Simulation summary

| formula | symmetry | case | theory | remark | surface energy per unit area [J m⁻²] |
|---|---|---|---|---|---|
| ZrNbNi$_{6}$ (201) surface | Cmmm | spin-restricted | PBEsol | - | 2.57 |
| Mo$_{2}$ReAl (210) surface | Fm$\bar{3}$m | - | r2SCAN | - | 2.67 |
| Ta$_{2}$Co$_{3}$Al (11$\bar{2}$3) surface | P6$_{3}$/mmc | - | r2SCAN | - | 2.78 |
| Zr$_{7}$Sn$_{16}$TcO$_{47}$F (021) surface | Cm | - | r2SCAN | may be polar | 1.19 |